(1-ethyl-1,4-cyclohexadiene)(ethylbenzene)ruthenium adsorbed on a full inhibitor layer of acetic acid (bound by AcOH → C2H3O2* + ½ H2; 7.6 per nm²), less one molecule per cell, on clean Ru(0001) (supercell area 1.57 nm², p$_{gas}$ = 10 Pa) was studied in transition-state theory on optB88-vdW//r²SCAN+rVV10 (remark: not checked against measurements; with estimated vibrations), where its log10 θ$_{mol}$,eq (fractional, non-reactive) at 250 °C equals -8.4.
Within rev-vdW-DF2, the band of the O-H stretch of OH bonded to Hf (the highest in wavenumber of 3 such; one mode per cell) at the reacting site before the step Hf-O-H* + SiCl4 → Hf-O-SiCl3* + HCl (earlier: HfCl4 binds at O-H and loses Cl as HCl, then H2O replaces the grafted group's Cl with OH, releasing HCl (three times)) on Q³ α-cristobalite SiO$_{2}$(101) surface (4.9 SiOH nm⁻²) (A$_{cell}$ = 1.6 nm²) is found to have a mean bond length ⟨r⟩ of the stretching bonds of 0.964 Å.
dissociative ionization of gaseous C$_{2}$HF into C$_{2}$F + H⁺ + 2 e⁻ by electron impact (parent molecule: fluoroacetylene) was studied in PBE0-D3(BJ)//ωB97X-D3(BJ), where its thermochemical threshold E$_{th}$(0 K) equals 19.24 eV.
Within LAK on r²SCAN geometries, a Ga atom (bonded to 4 O; to 5 O without the defect; 3.24 Å from the defect) at an O vacancy (charge +2; the missing O was bonded to 1 In, 1 Ga and 2 Zn; nearest metals Zn at 1.8 Å, In at 2.1 Å, Zn at 2.5 Å, Ga at 2.7 Å and Zn at 3.1 Å) in amorphous In-Ga-Zn oxide (In:Ga:Zn = 2:1:3) (remark: such values missed their lab check; a learned potential made the glass; includes a lasting rearrangement of the glass) is found to have a ⁷¹Ga C_Q of 19.8 MHz.
the intermediate in the aqueous cleavage of the Ge-Ge bond of Ge(GeH3)F2-GeH3 (a cluster model of germanium) by water (3 further explicit waters, in pure water, direct path with no adduct; at this point: with the bond broken and a new group on the center) was studied in B3LYP-D4/C-PCM, where its interatomic distance r(Ge-Ge) for the bond to the departing group equals 4.325 Å, its length of the new Ge-O bond equals 1.786 Å and its bond angle between the newly attached and departing groups equals 56 deg.
Within DFT (r2SCAN), O-site N in amorphous In-Zn mixed oxide ([In]:[Zn] = 1:1) (site: O, original coordination: 4 In (2.10, 2.14, 2.17, 2.18 Å)) (remark: a learned potential made the glass; not checked against measurements, and a related check on crystals missed; one site in one model) is found to have a (+1/−1) CTL above the VBM of 0.63 eV.
Within DFT (r2SCAN), a Zn atom (bonded to 4 O; 2.66 Å from the defect) at interstitial H (charge -1; as a hydroxyl; nearest metals In at 2.5 Å, Zn at 2.7 Å, Zn at 2.7 Å, Zn at 2.7 Å and Zn at 2.7 Å) in amorphous In-Ga-Zn oxide (In:Ga:Zn = 1:1:4) (remark: not checked against measurements; a learned potential made the glass; metals trap two of the electrons, and in HSE06 such forms are almost never as stable as charge +1; includes a lasting rearrangement of the glass; without the cell's charged background, about 0.2 eV higher per unit of positive charge; with the core hole its sign may differ) is found to have an initial-state zinc 1s core-electron binding energy minus its mean value in the film without defects of -0.09 eV and an initial-state Zn 1s core-level binding energy shift relative to the same atom in the defect-free structure of -0.40 eV.
The reaction Hf(NEtMe)4 → C12H31HfN4* + H* (by C-H scission; Hf(NEtMe)4 = tetrakis(ethylmethylamido)hafnium) at a full inhibitor layer of acetic acid (bound by AcOH → C2H3O2* + ½ H2; 6.7 per nm²), less one molecule per cell, on clean Cu(111) (supercell area 1.48 nm², p$_{gas}$ = 10 Pa) was studied in transition-state theory on rev-vdW-DF2//r²SCAN+rVV10 (remark: not checked against measurements; a product has no bond to the surface, and might desorb; an unconfirmed saddle; the inhibitors move aside, over an unknown barrier; with estimated vibrations), where its log10 of the rate constant of the reverse reaction in s⁻¹ at 250 °C equals 5.4.
A surface N atom (bonded to 2 H and Si, and to Cl of the adsorbate; 0.9 Å below the adsorbate-free surface's top heavy atom) beside intact adsorbed Cl2 on a-Si$_{3}$N$_{4}$ with 4.3 NH$_{2}$ sites and 4.3 NH sites per nm² of surface (coverage 0.86 × 10¹⁴ cm⁻²) was studied in r²SCAN+rVV10 (remark: one small patch, and a learned potential made the glass; the surface is metastable, as it has a lower form), where its length of the N–H bond equals 1.02 Å, its length of the N–Si bond equals 1.80 Å and its N(surface)-Cl(adsorbate) bond distance equals 2.10 Å.
Within DFT (r2SCAN), Nb at the bcc Mo Σ19 (116)[1-10] symmetric tilt boundary (solute coverage of one atom per 0.61 nm²) (remark: not checked against measurements) is found to have a surface segregation energy from a substitutional site in bulk Mo, solute at its most stable site on either fracture surface (negative if bound) of -0.12 eV.
Within r²SCAN ΔSCF on r²SCAN+rVV10 geometries, an N atom (in C3H8HfN; bonded to 2 C and Hf) of the adsorbed product of the step O-H* + (O)2Hf(NEtMe)2* → (O)3Hf(NEtMe)* + HNEtMe (earlier: Hf(NEtMe)4 binds at O-H and loses NEtMe as HNEtMe, then the grafted group loses NEtMe as HNEtMe to another O-H) on hydroxyl-covered monoclinic HfO$_{2}$(-111) with OH densities of 2.3 nm⁻² (terminal) and 2.3 nm⁻² (bridging) (coverage 0.76 × 10¹⁴ cm⁻²) (remark: its lab check passed, but had no case like this; the product may have lower forms) is found to have a N 1s binding energy (referenced to the vacuum level of the adsorbate-free surface, calibrated to one measured line) of 402.84 eV.
Within optB88-vdW//rev-vdW-DF2, amidinate transfer from Al(Me-amd)I* to the Al/Co-terminated CoAl(110) surface to give AlI* and Me-amd* (Me-amd: N,N'-dimethylacetamidinate) (remark: this method puts whole depositions too far uphill; a bond is so stretched that an adsorbate may be little more than its pieces) is found to have an energy change of the surface reaction, each species adsorbed on its own of 0.71 eV.
Within HSE06 on r²SCAN+rVV10 geometries, polar orthorhombic (Pca21) Hf0.5Zr0.5O2 with Ce on 6.25% of the cation sites (clamped to the polar phase's (001) plane at -2% biaxial strain, in its own lowest orientation, one quasi-random Hf15Zr15Ce2O64 cell) (remark: not checked against measurements) is found to have a theoretical energy gap (counting any defect levels) of 4.04 eV.
Within r²SCAN+rVV10, a lone Ru ad-atom on Rh(100) (remark: this method missed its lab check on barriers; the program warned about an electronic state; functionals disagree on its spin) is found to have an activation energy for adatom hopping along the easiest direction of 1.009 eV and a surface exchange barrier of 1.083 eV.
O at the coincidence interface of Ru(0001) with O-terminated α-quartz SiO2(0001) (one solute atom per 0.82 nm², matched at 13:4 surface cells, rotated by 13.9°, SiO2 strained by -0.9% and -0.9%) was studied in DFT (r2SCAN) (remark: not checked against measurements; an idealized interface, with no sites tried inside the SiO2), where its minimum segregation energy over all sites, relative to an interstitial site in bulk Ru (negative if bound) equals -3.42 eV.
Within DFT (r2SCAN), Si$_{3}$Ge:Al (P-4m2, [Al] = 3.8×10²⁰ cm⁻³, 3.12% of Ge sites) (periodically doped ordered alloy, neutral impurities, r2SCAN cell parameters from before doping, excluding SOC) (remark: the same calculation in HSE06 missed its lab check) is found to have a theoretical energy gap change due to doping, between the band edges of host character of -0.032 eV.
Within LAK on r²SCAN geometries, an O atom (bonded to 3 Ga; to 4 Ga without the defect; 2.96 Å from the defect) at interstitial H (charge +1; as a hydroxyl; nearest metals Ga at 2.5 Å, Ga at 2.6 Å, In at 2.7 Å, Ga at 2.7 Å and In at 2.9 Å) in amorphous In-Ga oxide (In:Ga = 1:2) (remark: such values missed their lab check; a learned potential made the glass; includes a lasting rearrangement of the glass) is found to have a ¹⁷O QCC (C_Q) of 3.99 MHz.
The reaction Si-H* + SiMe3(NHSiMe3) → Si-SiMe3* + SiMe3(NH2) (ligand exchange on a hydrogen-ended surface) on Si(100)-(2×1), with one H on each dimer atom (1.18 nm² cell) was studied in r²SCAN+rVV10, where its outward dipole moment of the cell at the transition state relative to the unreacted surface equals 0.83 e Å, its Hirshfeld (stockholder) charge of the reacting H atom in the transition structure equals 0.10 e, its Hirshfeld (stockholder) charge of the reacting N atom in the transition structure equals -0.18 e and its change in slab dipole per cell along the outward normal from before to after the step, once any volatile product has left equals 0.20 e Å.
Within r²SCAN-D4//ωB97X-D3(BJ), the gas-phase ion-pair formation e⁻ + HfCpMe → HfCp⁺ + CH3⁻ + e⁻ (remark: not checked against measurements; a ground state's spin is unsure) is found to have a thermochemical threshold E$_{th}$(0 K) of 9.03 eV.
A Zn atom (bonded to 4 O at 1.97 to 2.00 Å) in amorphous InGaZnO_x (In/Ga/Zn molar ratio 2/1/2) (melt-quench model no. 1, without defects) was studied in LAK on r²SCAN geometries (remark: such values missed their lab check; a learned potential made the glass), where its ⁶⁷Zn NQCC (C_Q) equals 16.2 MHz.
Within r²SCAN with semicore states, a Ga atom (bonded to 5 O at 1.83 to 2.06 Å) in underdense amorphous InGaZnO$_{4}$ of density 5.53 g/cm³ (melt-quench model no. 6, without defects) (remark: such values missed their lab check; a learned potential made the glass) is found to have a ⁷¹Ga C_Q of -17.2 MHz.
Within RPBE, O at an interstitial site ($\mathrm{O_{i}}$) in Co in Fm-3m (ferromagnetic state, most favorable site, O–Co coordination number 6, O from gaseous O$_{2}$) (remark: this method missed its lab check on heats of solution) is found to have a heat of solution without zero-point correction of 0.16 eV and an E$_{sol}$ (with ZPE) of 0.19 eV.
Within DFT (r2SCAN), As on Ga's site at the extrinsic stacking fault on (0001) in GaN in P63mc (charge 0) (remark: not checked against measurements; a lower structure may be missing) is found to have an E$_{seg}$ at the site nearest the fault plane, negative for binding of 0.095 eV, a segregation energy at the lowest-energy site near the fault (negative = bound) of -0.082 eV and a change in fault energy per 1% of sites, estimated for a dilute random solid solution of 0.7 mJ/m².
Within LAK ΔSCF on r²SCAN geometries, a Hf atom (bonded to 6 O at 2.04 to 2.16 Å; 3.4 Å into the monoclinic HfO2(010) from the electrode's outer plane) in a stack of MIM structure with a monoclinic HfO$_{2}$(010) dielectric, TiN(001) electrodes and 3.7 × 10¹⁴ cm⁻² of excess O (remark: atoms' shifts narrowly missed their lab check; one small model of the interface; a final state screened by an electron from the metal, up to 1 eV under the poorly screened one; the shift's zero is unsure by a few tenths of an eV; the frozen core made Hf's shifts 21% too large in test molecules) is found to have a Hf 4f XPS chemical shift referenced to the average binding energy of sites 3 to 5.5 Å from the metal in monoclinic HfO$_{2}$(010) of 0.02 eV.